Simulation summary

crystal & space group & system & functional & remark & density of states within about 0.2 eV of the Fermi level [states/eV per atom] \\
\hline
IrPd$_{8}$ & No. 139 & using the IrFe$_{8}$ cell parameters & r²SCAN & doubtful: it relaxed to a cell whose proportions differ from the given one's by over 8% & 1.387 \\